PBEsol run on orthorhombic PdAl3 (Pnma), Sn replacing Al (9-fold site), 1/24 substitution finished: substitution energy = 0.47 eV